Calculations on an In atom (neighbours O at 2.05, 2.07, 2.14, 2.15 and 2.27 Å; nearest metal Ga at 3.04 Å; 5.32 Å from the defect) at an O vacancy (charge +1; the missing O was bonded to 2 In and 1 Ga; nearest metals In at 1.9 Å, In at 2.0 Å, Ga at 2.6 Å, Ga at 2.7 Å and In at 3.5 Å) in InGaZnO4 in the amorphous state with HSE06 on r2SCAN geometries (remark: a learned potential made the glass) yield a s-like net spin within the atom's PAW radius of 0.004 electrons, an α minus β p-electron population in the atom's PAW sphere of 0.003 electrons and an atomic d spin population ρd within the PAW radius of 0.001 electrons.